DFT results

At the rev-vdW-DF2 level, Cs₂AgF₄ (Cmce) shows a spin contribution to the Ag magnetic moment of 0.43 μB.